Simulation summary

Li5TiP3 in P-1, neutral Li vacancy (site 2 of 3), 36-atom cell
functional: DFT (PBE)
average outward displacement of the defect's nearest neighbors: -0.046 Å
maximum host-atom displacement: 0.282 Å

germanane (germanium monohydride) in P-3m1, no. 164, free-standing 2D crystal, 1 monolayer
functional: rev-vdW-DF2
cleavage energy E_cl: 0.16 J m-2

Si4CGe3 in Amm2, neutral C-on-Si antisite (next to 4 Ge), 32-atom cell
functional: DFT (PBEsol)
density of states N(E) averaged over approximately E_F ± 0.4 eV: 0.126 states/eV per atom

(010) TiVO4 surface in Cmmm, no. 65, slab thickness = 13.2 Å
functional: DFT (PBE)
vacuum work function: 5.44 eV

MnP-type tungsten phosphide in Pnma, no. 62
functional: DFT (PBE)
density of states N(E) averaged over approximately E_F ± 0.4 eV: 0.482 states/eV per atom

CuAu-ordered Al0.5Ga0.5N in P-4m2, no. 115
functional: PBE0
remark: doubtful: it includes the strain energy of another functional's geometry
formation energy referenced to the F-43m phases of GaN and AlN: 0.645 meV atom⁻¹

HfZr3O8 in Pmm2, neutral O vacancy (site 6 of 6), 24-atom cell, from the pure elements
functional: DFT (PBE)
ΔE_f: 6.02 eV

C54 TiSi2 in Fddd, (001) surface, 4.3 Å film
functional: PBE+rVV10L
density of states N(E) averaged over approximately E_F ± 0.2 eV: 0.791 states/eV per atom